Simulation summary

Q: What does r2SCAN+rVV10 give for SnGe2Cl6 (C2/c)?
A: The atomic volume is 27 Å^3/atom.